| Formula | Symmetry | Case | Method | Remark | Result |
|---|---|---|---|---|---|
| a-Ga-Zn-O (cation ratio Ga:Zn = 1:1) | - | O vacancy (charge +1; the missing O was bonded to 2 Ga and 1 Zn; nearest metals Ga at 1.6 Å, Zn at 2.6 Å, Ga at 2.7 Å, Ga at 3.1 Å and Zn at 3.2 Å) | DFT (r2SCAN) | not checked against measurements; a learned potential made the glass; this form is never the stable one in HSE06 | standard deviation of the whole ESR pattern from In, Ga and H hyperfine splittings 166.9 mT; standard deviation of the whole ESR pattern from In, Ga and H hyperfine splittings (without the nucleus that adds most) 4.4 mT; participation ratio of the spin (as a share of a cell of about 160 atoms) 0.024 |
| CN adlayer on the Ni/Si-terminated NiSi(111) surface | - | simulation cell of 1.16 nm² in the surface plane | rev-vdW-DF2 | the surface itself rearranges; at best metastable in rev-vdW-DF2 | work function (13.8 per nm²) 8.49 eV; mean Bader charge per adsorbate (13.8 per nm²) -1.06 e |
| the gas-phase ion-pair formation e⁻ + norbornadiene → C7H7⁺ (SMILES C1=CC2C=C[C]1C2) + H⁻ + e⁻ | - | parent molecule: bicyclo[2.2.1]hepta-2,5-diene | B2GP-PLYP-D3(BJ)//ωB97X-D3(BJ) | not checked against measurements | thermochemical threshold energy at 0 K 11.34 eV |
| amorphous multicomponent oxide with In, Ga and Zn cations in a mole ratio of 3:1:2 | - | In atom (bonded to 6 O; 3.93 Å from the defect) at an O vacancy holding one H (charge -1; as H on metal; the missing O was bonded to 2 In and 1 Ga; nearest metals Ga at 1.8 Å, In at 2.2 Å, In at 2.4 Å, Ga at 3.4 Å and Zn at 3.5 Å) | DFT (r2SCAN) | such values missed their lab check, which had only other elements; a learned potential made the glass; it may ionize in a larger cell; metals trap two of the electrons, and in HSE06 such forms are almost never as stable as charge +1; the sign means little, as η is near 1 | quadrupole coupling C_Q of ¹¹⁵In 258 MHz; field-gradient asymmetry η 0.99 |
| a-In-Ga-O (cation ratio In:Ga = 3:1) | - | O atom (bonded to 3 In and 1 Ga; 3.18 Å from the defect) at an O vacancy (charge 0; the missing O was bonded to 3 In and 1 Ga; nearest metals Ga at 1.6 Å, In at 1.9 Å, In at 2.4 Å, In at 2.5 Å and In at 3.7 Å) | DFT (r2SCAN) | not checked against measurements; a learned potential made the glass; with the core hole its sign may differ | initial-state O 1s binding-energy shift (relative to its element's mean in the defect-free film) -0.17 eV; initial-state O 1s binding-energy shift (relative to the same atom without the defect) 0.07 eV |
| a free-standing (-111) film of 5 cation layers cut from monoclinic (P21/c) Hf0.5Zr0.5O2 | - | Hf and Zr in alternate planes, with 1 HF taken up on each face per 44 Å² cell | r²SCAN+rVV10 | the same calculation in HSE06 missed its lab check; sensitive to the arrangement of H; the k-mesh can miss a band edge | ionisation energy (from the bulk band edge, face with the higher vacuum level) 6.83 eV; ionisation energy (from the bulk band edge, face with the lower vacuum level) 6.75 eV |
| amorphous SiO2 with 4.1 OH/nm² | - | band of the N-C stretch of CH3 bonded to N (mixed with the C-C stretch of CH3 bonded to C; the lower in wavenumber of 2 such; 2 modes per cell) at the reacting site before the step O-H* + O-Hf(NEtMe)3* → (O)2Hf(NEtMe)2* + HNEtMe (earlier: Hf(NEtMe)4 binds at O-H and loses NEtMe as HNEtMe), lateral cell size 1.5 nm² | DFT (PBEsol) | one small patch, and a learned potential made the glass | mean length of the stretching bonds 1.454 Å |
| bare (110)-oriented molybdenum surface | - | ordered monolayer of the phosphonic acid C12H11O3P (R-PO(OH)2 → RPO3H* + ½ H2, R = biphenyl-4-yl), coverage 4.09 molecules nm⁻², 2 per surface cell | optB88-vdW on rev-vdW-DF2 geometries | not checked against measurements | reaction energy per molecule (from the uncoated surface and the gas, negative if favourable) -3.70 eV |
| vacant Si site near the interface between a SiO2 overlayer and Si0.75Ge0.25(001) constrained to the in-plane lattice of Si | - | 0.6 Å into Si0.75Ge0.25 from interface no. 2, site having 2 O and 2 Si atoms as bonding partners | hybrid DFT (HSE06) | one site in one model | net spin moment (charge state -1) 1 μB; shortest distance across the vacancy, O-Si (charge state -1) 1.64 Å; largest Hirshfeld spin of one atom, on Si (charge state -1) 0.55 μB |
| amorphous multicomponent oxide with In, Ga and Zn cations in a mole ratio of 3:1:1 | - | In atom (neighbours O at 2.08, 2.12, 2.22 and 2.33 Å; nearest metal Zn at 3.25 Å; 2.24 Å from the defect) with the most spin in its sphere at an O vacancy (charge +1; the missing O was bonded to 4 In; nearest metals In at 2.2 Å, In at 2.2 Å, In at 2.3 Å, In at 2.3 Å and Ga at 3.8 Å) | HSE06 on r²SCAN geometries | a learned potential made the glass; it may ionize in a larger cell; this form is never the stable one in HSE06 | net s spin on the atom (in its PAW sphere) 0.146 electrons; net p spin on the atom (in its PAW sphere) 0.090 electrons; net d spin on the atom (in its PAW sphere) 0.004 electrons |
| TiO2(101) (anatase, clean surface) | - | ordered monolayer of the alcohol C18H38O (R-OH → RO* + H*, R = octadecyl, H* on a surface anion), coverage 2.58 molecules nm⁻², 1 per surface cell | optB88-vdW on rev-vdW-DF2 geometries | not checked against measurements; protons moved, so the layer isn't quite the equation's product | reaction energy per molecule (from the uncoated surface and the gas, negative if favourable) -3.10 eV |
| InGaZnO4 (amorphous, low density, 5.24 g/cm³) | - | O atom (bonded to 1 In and 2 Zn at 1.86 to 2.05 Å), pristine, quenched model 3 | LAK on r²SCAN geometries | such values missed their lab check; a learned potential made the glass | quadrupole coupling C_Q of ¹⁷O 3.88 MHz |
| amorphous multicomponent oxide with In, Ga and Zn cations in a mole ratio of 4:2:3 | - | O atom (bonded to 2 Ga and 1 Zn; 2.85 Å from the defect) at an O vacancy holding one H (charge -1; as H on metal; the missing O was bonded to 2 In and 1 Ga; nearest metals In at 1.9 Å, In at 2.1 Å, Ga at 2.9 Å, In at 3.1 Å and Ga at 3.2 Å) | HSE06 on r²SCAN geometries | such values missed their lab check; a learned potential made the glass; it may ionize in a larger cell; metals trap two of the electrons, and in HSE06 such forms are almost never as stable as charge +1; includes a lasting rearrangement of the glass | quadrupole coupling C_Q of ¹⁷O 5.55 MHz |
| zinc substituting for a single rhodium atom 0.5 Å beneath the silicon-terminated (011) surface of RhSi in the MnP structure | - | crystal axes b, a, c in order of increasing length | rev-vdW-DF2 | this method missed its lab check on pure metals | substitution energy (Zn taken from solid Zn, Rh returned to solid Rh) 1.47 eV; segregation energy (from the like site 3.3 Å deep, negative if this site is favored) -0.36 eV |
| free-standing (-111) slab of monoclinic (P21/c) HfO2 with 5 cation layers | - | 3 NH3 adsorbed on each surface per 44 Å² cell | r²SCAN+rVV10 | not checked against measurements | mean cation Bader charge in cation layer 1 (counted from the surface, mean of both faces) 2.64 e; mean cation Bader charge in cation layer 2 (counted from the surface, mean of both faces) 2.65 e; mean cation Bader charge in cation layer 3 (counted from the surface, mean of both faces) 2.65 e |
| a free-standing (110) film of 16 cation layers cut from rock salt (Fm-3m) GaN | - | bare | r²SCAN+rVV10 | not checked against measurements | spacing between cation layers 7 and 8 (counted from the surface, mean of both faces) 1.509 Å; spacing between cation layers 8 and 9 (counted from the surface, mean of both faces) 1.474 Å |
| amorphous multicomponent oxide with In, Ga and Zn cations in a mole ratio of 1:1:2 | - | O atom (bonded to 1 In and 2 Zn at 1.83 to 2.04 Å), pristine, quenched model 4 | DFT (r2SCAN) | such values missed their lab check; a learned potential made the glass | quadrupole coupling C_Q of ¹⁷O 2.91 MHz; field-gradient asymmetry η 0.71 |
| a-In-Zn-O (cation ratio In:Zn = 1:5) | - | Zn atom (bonded to 4 O; 3.64 Å from the defect) at an O vacancy holding one H (charge +1; as H on metal; the missing O was bonded to 1 In and 4 Zn; nearest metals Zn at 1.8 Å, Zn at 2.2 Å, In at 2.2 Å, Zn at 2.6 Å and Zn at 2.7 Å) | DFT (r2SCAN) | such values missed their lab check; a learned potential made the glass | quadrupole coupling C_Q of ⁶⁷Zn -16.0 MHz; field-gradient asymmetry η 0.60 |
| alpha-alumina | - | F–H defect pair (F_O–H_i), charge +1, spin 1/2, about C1 symmetry, nucleus: O with 4 Al at 1.84 to 1.99 Å and 1 H at 2.04 Å, 2.04 Å from the atom with the most spin | hybrid DFT (HSE06) | this charge is never the stable one | principal ¹⁷O hyperfine value (smallest in size) -31.9 MHz; principal ¹⁷O hyperfine value (middle in size) -32.0 MHz; principal ¹⁷O hyperfine value (largest in size) -60.3 MHz; core-polarization part of the isotropic ¹⁷O hyperfine coupling 6.98 MHz |
| polar orthorhombic (Pca21) HfO2 with Ba on 3.12% of the cation sites and compensating vacancies on 1.56% of the O sites | - | ε = -3% (biaxial), (111) film, Hf31BaO63 SQS supercell, uniform P reversal, oxygen moving across the cation planes via a Pbcm structure | DFT-LDA | not checked against measurements | switching barrier 120.6 meV per formula unit; energy of the reversed state relative to the start, with the dopants left in place -9.6 meV per formula unit; spontaneous polarization (half the charge switched along c) 61.2 μC/cm² |
| an isolated pair of neutral Hg atoms | - | lowest electronic state found, relative to the separate atoms | scalar-relativistic Hartree-Fock | not checked against measurements | interaction energy (0.45 Å apart) 8317.8 eV; interaction energy (0.5 Å apart) 5788.0 eV; interaction energy (0.6 Å apart) 3049.9 eV; interaction energy (0.7 Å apart) 1729.8 eV; interaction energy (0.8 Å apart) 1024.5 eV; interaction energy (0.9 Å apart) 629.3 eV |
| intermetallic Na3AgIn2 | Fd-3m, cubic | at the r2SCAN equilibrium geometry | hybrid DFT (HSE06) | - | mean Fermi velocity 4.56 ×10⁵ m/s |
| free-standing 2H-MoTe2 monolayer with an adsorbed Co atom | - | - | r²SCAN+rVV10 + spin-orbit coupling | the same atoms are lower as another defect; such values missed their lab check | transition level above valence band (+1/0) 0.41 eV; transition level below conduction band (+1/0) 0.62 eV; transition level relative to the vacuum level (+1/0) -4.53 eV; transition level above valence band (0/-1) 1.16 eV; transition level below conduction band (0/-1) -0.13 eV; transition level relative to the vacuum level (0/-1) -3.78 eV |
| AbA-CbC-stacked antiparallel bilayer with MoSe2 on top of WSe2 | - | atomic planes lettered upward, capitals mark anions, mismatch taken up by strain, field D/ε0 applied normal to the layers, positive when directed upward, atomic coordinates frozen | r²SCAN+rVV10 | not checked against measurements | energy relative to AbA BaB stacking at 2 V/nm 21.42 meV per unit cell |